With TM, we obtain for AgPbSm (space group P63mc) (remark: doubtful: it includes the strain energy of another functional's geometry) a formation energy from the elements of -0.4 eV/atom.
With OFR2, we obtain for the Re_Mo defect in Co12Mo2TiW (space group P-6m2) (1 in 6) a DOS near E_F (about ±0.4 eV) of 0.923 states/eV per atom.
Calculations on the (010) surface plane of Ca2FP (space group Pmmn) (4.2 Å film) with r2SCAN yield an E_vac − E_VBM of 2.5 eV.
With HSE06, we obtain for Pb2Sn4S3Se3 (space group P3m1) a calculated HOMO-LUMO energy gap ΔE_HL of 0.148 eV.
Calculations on Al3Ir6Nb2Si (space group I4mm) with GAM yield a DOS near E_F (about ±0.4 eV) of 0.266 states/eV per atom.
Calculations on Nb substituting for Bi in rhombohedral BiFeO3 (space group R3c) (1 in 8) with BEEF-vdW (remark: doubtful: it includes the strain energy of another functional's geometry) yield a substitution energy E_sub of -2.9 eV.
With r²SCAN+D3(BJ), we obtain for the (100) surface of HgS (space group P42/mnm) (14.3 Å film) a surface energy of 0.2 J m-2.
Calculations on Mo3VS4Se4 (space group Imm2) with GFN1-xTB (tight binding) (remark: doubtful: it relaxed to a cell whose proportions differ from the given one's by over 8%) yield a DOS near E_F (about ±0.4 eV) of 0.538 states/eV per atom.
Calculations on a neutral Ti-on-Hf antisite in HfTi5N6 (space group P4/mmm) (48-atom cell, from the pure elements) with r2SCAN (remark: doubtful) yield an E_form of -0.3 eV.
With PBEsol, we obtain for a neutral As vacancy (site 4 of 4) in InGa4As4Sb (space group Cm) (30-atom cell) a calculated HOMO-LUMO energy gap ΔE_HL of 0.000 eV.
With r2SCAN, we obtain for MnGe (space group P6/mmm) an a-axis length of 5.074 angstrom, a c-axis lattice parameter of 4.089 angstrom, a D_calc of 6.970 g/cm^3, an avg. NN distance r_NN of 2.519 angstrom and a minimum nearest-neighbour distance of 2.515 angstrom.
With PET-OMat-S (machine-learned potential), we obtain for the (001) surface plane of Al2CoRu2 (space group I4/mmm) (21.1 Å film) a surface energy of 1.2 J m-2.
With MACE-MPA-0 (machine-learned potential), we obtain for Zr2FePtSb2 (space group I-42d) an elastic modulus C44 of 59.71 GPa, a Voigt-Reuss-Hill Poisson ratio ν_VRH of 0.326, an isotropic aggregate V_P of 4.979 km s⁻¹, a polycrystalline transverse sound velocity of 2.530 km s⁻¹ and a Debye temperature (elastic) of 309.9 K.
With LDA, we obtain for ordered SrNiSn0.5Si0.25Ge1.25 (space group Cm) (remark: doubtful: it includes the strain energy of another functional's geometry) a formation energy from the elements of -0.6 eV/atom.
With r2SCAN, we obtain for Pt12SiGe3 (space group Cm) an average nearest-neighbor distance around Si (CN = 6) of 2.446 angstrom and an average nearest-neighbor distance around Ge (CN = 6) of 2.514 angstrom.
With HSE06+D3(BJ), we obtain for GeInTe3 (space group P-31m) a calculated smallest direct gap of 1.331 eV.
With BEEF-vdW, we obtain for the neutral N_i defect in C4Si2Ta3Ti3 (space group P-3m1) (48-atom cell, from the pure elements) (remark: doubtful: it includes the strain energy of another functional's geometry) an E_form of -0.7 eV.
With PBEsol, we obtain for FeTi2V (space group P4/mmm) a bulk modulus K of 173 GPa.
Calculations on the neutral V_Pt defect (8-fold site) in Ca2Ge4Pt3Ta (space group P-4m2) (30-atom cell) with r²SCAN+SOC yield a DOS near E_F (about ±0.4 eV) of 0.407 states/eV per atom.
With r2SCAN, we obtain for the neutral As_Ga defect (site 1 of 2) in ordered In0.25Ga0.75As (space group Pmm2) (32-atom cell) a mean radial displacement of the defect's first coordination shell (positive outward) of 0.135 angstrom and a largest host-atom relaxation distance of 0.161 angstrom.
Calculations on a sheet of HfNbSn2S8 (space group Pm) (2 layers) with rVV10 yield a DOS near E_F (about ±0.2 eV) of 0.355 states/eV per atom.
With r2SCAN, we obtain for the (001) surface plane of CoGe2Zr3 (space group Pnma) (5.2 Å film) a surface energy of 1.8 J m-2.
With r2SCAN, we obtain for ordered Sn0.6Si0.4 (space group Cm) an a-axis length of 7.481 angstrom, a b-axis lattice constant of 4.319 angstrom and a c-axis lattice parameter of 17.99 angstrom.
With PBEsol, we obtain for AgNi3PdSn (space group R3m) a DOS near E_F (about ±0.4 eV) of 1.096 states/eV per atom.
Calculations on Pd2CuAs (space group Fm-3m) with WC yield a DOS near E_F (about ±0.4 eV) of 0.431 states/eV per atom.
Calculations on the (001) surface plane of Al2Pd5 (space group C2/c) (10.7 Å film) with BEEF-vdW yield a DOS near E_F (about ±0.2 eV) of 0.428 states/eV per atom.
With HISS, we obtain for V substituting for In in In (space group I4/mmm) (1 in 32) a DOS near E_F (about ±0.4 eV) of 0.386 states/eV per atom, a near-E_F spin polarization of 2.28 %, a net magnetic moment of the simulation cell (spin only) of 3.571 Bohr magnetons and a maximum local spin moment of 3.333 Bohr magnetons.
Calculations on the (110) surface plane of Ag3Ti2 (space group P4/nmm) (4.7 Å film) with PBEsol yield a total magnetic moment per atom of 0.1 μB/atom.
Calculations on the (110) surface of Sr2ZnPBi (space group Cmc21) (8.5 Å film) with PBEsol yield an E_vac − E_VBM of 2.6 eV.
With revTPSS, we obtain for MnSe3Sn4Te2 (space group Cm) a total magnetic moment per atom of 0.5 μB/atom.
Calculations on the (101) surface plane of IrPtSn4 (space group P4/mmm) (11.1 Å film) with HSE06 yield a DOS near E_F (about ±0.2 eV) of 0.211 states/eV per atom.
With MS-PBEl, we obtain for the (100) surface plane of AsBBaIr2 (space group I4mm) (11.9 Å film) a work function of 3.5 eV.